Mo4SSe3Te4 (space group Cm), +1.2% shear strain between [010] and [100] / HSE06@PBE / calculated band-gap energy 1.00 eV
NiPtFe3Mn (space group Pmm2), under 2.5 GPa pressure / SOGGA (remark: doubtful) / calculated band-gap energy 0.00 eV
hexagonal WN (space group P-6m2), +6.75% shear deformation between [0001] and [1-100] / HSE06 / calculated band-gap energy 0.00 eV
Ga4CdSb4S (space group R3m), [11-20] axis strained uniaxially by +0.8% / PBEsol / calculated band-gap energy 0.00 eV
SnPt2Pu2 (space group P4/mbm) / PBEsol / calculated band-gap energy 0.00 eV
GeAsSe (space group Pnna), ε = +4.5% along [100], all other strain components zero / TPSSh / calculated band-gap energy 2.00 eV
TiHf2VO8 (space group C222), +2% biaxial strain in the (100) plane / HSE06 (remark: doubtful) / calculated band-gap energy 1.91 eV
In7GaP5Sb3 (space group R3m) / HSE06 / calculated band-gap energy 0.00 eV
NbPdSi (space group Pnma), +1.2% biaxial strain in the (010) plane / HSEsol+SOC / calculated band-gap energy 0.00 eV
ULi2O4 (space group I4/mmm) / sX-LDA / calculated band-gap energy 3.80 eV
Pt3AuY2 (space group P4mm) / TM / calculated band-gap energy 0.00 eV
Au2Li7 (space group P-31m) / LDA / calculated band-gap energy 0.00 eV
β-Nb2C, +2.25% shear deformation between [11-20] and [1-100] / r²SCAN-L / calculated band-gap energy 0.00 eV [measured: unstrained NbC0.5 (alloy, orthorhombic): band gap = 0 eV (a metal, no gap)]
NiPdGe2 (space group P21/m), under 6 GPa pressure / HSE06 / calculated band-gap energy 0.00 eV
LaBa2SbO6 (space group R-3), -1.5% biaxial (0001) strain at constant perpendicular cell length / rSCAN / calculated band-gap energy 5.14 eV
La3Pd4Hg4 (space group Immm) / HSE06 / calculated band-gap energy 0.00 eV